We ran PBEsol on half-Heusler lithium zinc phosphide (under biaxial strain of -1% in the (001) plane) and found that its static relative permittivity is 15. When unstrained LiZnP (zincblende, F-43m) is measured, the static permittivity is 9.6.

When orthorhombic barium hydride (uniaxially strained by -2.4% along [100]) is calculated with PBEsol, the static relative permittivity is 11.

When trigonal AlBN2 [P3m1, no. 156] (under biaxial strain of +1.5% in the (0001) plane) is calculated with PBEsol, the static relative permittivity is 11.

We ran PBEsol on orthorhombic AlAsInP [Pmm2, no. 25] (+4.5% shear, axes [100] and [001]) (remark: doubtful) and found that its static relative permittivity is 13.